DFT results

## TlIn3H4S4 (P1)
rVV10 results
mean atomic volume: 22.9 Å³/atom